Computed values

r2SCAN meta-GGA run on Ge-I, H–N defect pair (H_i–N_Ge), at the measured lattice, charge 0, atom: Ge with 1 N at 2.08 Å and 3 Ge at 2.43 to 2.51 Å, 2.1 Å from the defect finished: net Bader charge on Ge in the ground state = 0.38 e, Ge Bader charge variation ΔQ with respect to the perfect lattice = 0.38 e
r2SCAN meta-GGA run on tetragonal GeO2, Mo-for-Ge substitution, charge +2, atom: Ge with 6 O at 1.82 to 1.94 Å, 3.0 Å from the defect finished: net Bader charge on Ge in the ground state = 2.59 e, Ge Bader charge variation ΔQ with respect to the perfect lattice = 0.01 e
r2SCAN meta-GGA run on low quartz (SiO2), Ge–As defect pair (Ge_Si–As_Si), charge -1, atom: Ge with 4 O at 1.72 to 1.75 Å, part of the defect finished: net Bader charge on Ge in the ground state = 2.56 e
r2SCAN on r2SCAN+rVV10 geometries run on Si0.5Ge0.5(100)-(2×1) slab whose dimer atoms each carry one H, surface Ge atom (bonded to 2 Ge and Si; 0.2 Å above the adsorbate-free surface's top heavy atom) beside reacted 1,3-dimethylimidazol-2-ylidene (turned into C5H9N2 (with H from the slab, with no bond to the surface)), surface concentration Γ = 0.82 nm⁻² (remark: one random arrangement of the alloy; other products may be lower) finished: net Bader charge of the germanium atom in the ground state = 0.01 e, Bader charge on Ge in the core-hole state, including the charge of the hole = -0.37 e